Computed values

DFT-r2SCAN predicts that weberite-type Ag₂Te₂O₇ has a formation energy of -0.8 eV/atom.
DFT-r2SCAN gives half-Heusler FeTiTe a strongest infrared line of 268 cm-1, a strongest infrared line's intensity of 3406 km/mol, a total infrared intensity of 3423 km/mol and a highest polar longitudinal frequency of 363 cm-1.
r2SCAN + spin-orbit coupling gives holes in KHTeOF₄ in P2₁, #4 (remark: The holes are so heavy that they may hop rather than move in bands, which the calculation assumes) a Seebeck coefficient at 300 K (doping 1e+18 per cm³) of 813 μV/K, a Seebeck coefficient at 300 K (doping 1e+19 per cm³) of 615 μV/K, a Seebeck coefficient at 300 K (doping 1e+20 per cm³) of 416 μV/K and a Seebeck coefficient at 300 K (doping 1e+21 per cm³) of 214 μV/K.
r2SCAN+U gives MnGaNbO6 in P42nm (at 600 K) a frequency below which heat is carried (50%) of 91 cm-1 and a frequency below which heat is carried (90%) of 259 cm-1.